Task: estimate the DFT-r2SCAN result for trigonal Fe$_2$Co$_3$Ga (P$\bar{3}$m1, No. 164).
Answer: magnetic moment 1.67 μB/atom

Task: estimate the DFT-HSE06 result for tetragonal Li$_2$Mg$_{10}$N$_3$F$_{13}$ (I4/mmm, No. 139).
Answer: calculated minimum vertical gap between the valence and conduction bands 4.58 eV

Q: What does DFT-r2SCAN give for tetragonal TiNb$_2$Al$_3$ (P4/mmm, No. 123)?
A: The mean atomic volume is 16.5 Å3/atom.

Task: estimate the DFT-r2SCAN result for Ir₃TbB₂(101̄0) (P6/mmm, no. 191).
Answer: surface energy 2.33 J/m²

Task: estimate the r2SCAN+rVV10 result for tetragonal BeAl$_2$SiN$_4$ (I$\bar{4}$2m, No. 121).
Answer: mean atomic volume 9.4 Å3/atom

Task: estimate the DFT-r2SCAN result for the (001) facet of monoclinic Sr$_3$Ru$_8$O$_{18}$ (C2/m, No. 12).
Answer: surface energy 0.79 J/m²

Task: estimate the DFT-r2SCAN result for the (13$\bar{3}$) facet of monoclinic Sr$_4$GeN$_4$ (C2/c, No. 15) (remark: perhaps lowered by a distortion).
Answer: surface energy 0.80 J/m²

Task: estimate the r2SCAN+rVV10 result for hexagonal HgMoTe$_2$ (P$\bar{6}$m2, No. 187).
Answer: magnetic moment 0.00 μB/atom

Q: What does DFT (LDA) give for Ni3Ru2Al6 (Immm)?
A: The ρ is 6.41 g/cm3, the ΔE vs. competing phases is 38 meV atom⁻¹ and the DOS at the Fermi level is 0.34 per eV per atom.

Task: estimate the DFT-r2SCAN result for B3 aluminum arsenide.
Answer: shear modulus 45 GPa and E 113 GPa
Measurements on AlAs (F-43m) find a shear modulus of 44 GPa and a Young's modulus of 116 GPa.

Task: estimate the DFT-PBEsol result for trigonal Tl$_2$TiF$_6$ (P$\bar{3}$m1, No. 164).
Answer: bulk modulus B 32 GPa

Task: estimate the DFT-r2SCAN result for BaTh₂C₂N₆ (R3̄m, no. 166).
Answer: mean atomic volume 17.5 Å3/atom